With SevenNet-l3i5 (machine-learned potential), we obtain for monoclinic lead selenate (C2/c, #15) a bulk elastic modulus of 26 GPa. Calculations on YAg (Pm-3m) with WC (remark: without LO-TO splitting) yield a highest-frequency Γ mode without LO–TO splitting of 132 cm⁻¹. Calculations on orthorhombic ordered GaAs0.5Sb0.5 (Pmm2, #25) ((100) in-plane biaxial strain of +2.4%) with PBE yield a V/N of 27.8 Å³ per atom. Calculations on monoclinic MoCrN2 (Cm, #8) with SevenNet-l3i5 (machine-learned potential) yield a G_VRH of 136.3 GPa, a VRH Young's modulus of 354.7 GPa, a Poisson's ratio ν_H in the Hill approximation of 0.301, an isotropic aggregate V_P of 7.815 km/s, a polycrystalline transverse sound velocity of 4.166 km/s and a Debye temperature (elastic) of 658.9 K. Calculations on tetragonal Al2FeMn (P4/mmm, #123) with PET-OMat-S (machine-learned potential) yield a bulk elastic modulus of 141 GPa. In experiments on Sn (I41/amd) at ambient pressure, the shear modulus is 19 GPa (single crystal) and the Young's modulus is 50 GPa (293 K, annealed). With PBE, we obtain for cubic tin (Pm-3m, #221) (at p = 0.5 GPa) a density of states at the Fermi level of 0.593 states/eV per atom, a G_VRH of 12.22 GPa, a VRH Young's modulus of 33.85 GPa, an elastic tensor component C11 of 114.1 GPa, an elastic tensor component C12 of 16.35 GPa and an elastic tensor component C44 of 2.20 GPa. Calculations on an atomically thin sheet of CdGeCl6 with HSE06+D3(BJ) yield a calculated minimum direct energy gap of 3.953 eV. Calculations on orthorhombic ordered In0.5Ga0.5P0.5Sb0.5 (Pmm2, #25) with PET-OMAD-S+D3(BJ) (machine-learned potential) (remark: without LO-TO splitting) yield a highest-frequency Γ mode without LO–TO splitting of 311 cm⁻¹. Calculations on cubic perovskite lead metastannate (Pm-3m, #221) (at the lattice parameters of CaSnO3) with PBE (remark: without LO-TO splitting) yield a highest-frequency Γ mode without LO–TO splitting of 670 cm⁻¹. With PBE, we obtain for tetragonal Co2Ti2Ba2As4O (I4/mmm, #139) ((001) in-plane biaxial strain of -1.2%) a relative change in the (001) interplanar spacing of 1.290 %. Calculations on an atomically thin sheet of ordered SnS1.5Se0.5 (uniaxially strained by +6% along a shortest lattice vector) with LDA yield an E_vac − E_CBM of 5.83 eV. With r²SCAN, we obtain for trigonal Sc2YN3 (P-3m1, #164) (+2% [0001] uniaxial strain) an energy relative to the unstrained structure of 5.879 meV per atom and a longitudinal stress in uniaxial tension (+) or compression (−) of 7.600 GPa.